r2SCAN meta-GGA predicts that NaSbP2S6 (P21, no. 4) has a modulus of rigidity of 10 GPa and a Young's modulus of 24 GPa.

r2SCAN+rVV10 predicts that Ca4N2S (Cmcm) has a modulus of rigidity of 42 GPa and a Young's modulus of 106 GPa.

r2SCAN meta-GGA predicts that MnRhBe2 (Fm-3m, no. 225) has a modulus of rigidity of 103 GPa and a Young's modulus of 258 GPa.

r2SCAN meta-GGA predicts that SrIr4B4 (P42/n, no. 86) has a modulus of rigidity of 86 GPa and a Young's modulus of 230 GPa.

GGA-PBEsol gives B2 ScAl (Pm-3m) a modulus of rigidity of 44.9 GPa and a Young's modulus of 114 GPa.

r2SCAN meta-GGA predicts that Ti9O2N4 (P-3c1, no. 165) has a modulus of rigidity of 138 GPa and a Young's modulus of 345 GPa.

r2SCAN meta-GGA gives Mn5FeCo6 (Cmmm, no. 65) a modulus of rigidity of 115 GPa and a Young's modulus of 291 GPa.

r2SCAN meta-GGA predicts that Ca2CoRu3Ge4 (P-4m2, no. 115) has a modulus of rigidity of 55 GPa and a Young's modulus of 140 GPa.

r2SCAN+rVV10 predicts that SrCaCl2F2 (P4/nmm, no. 129) has a modulus of rigidity of 31 GPa and a Young's modulus of 79 GPa.

r2SCAN meta-GGA predicts that Cu2Cr3TiS8 (R-3m) has a modulus of rigidity of 40 GPa and a Young's modulus of 105 GPa.

r2SCAN+rVV10 predicts that Mg2Sn2AsP3 (C2) has a modulus of rigidity of 28 GPa and a Young's modulus of 73 GPa.

r2SCAN meta-GGA predicts that Sc4Ru7Ge6 (Im-3m, no. 229) has a modulus of rigidity of 85 GPa and a Young's modulus of 218 GPa.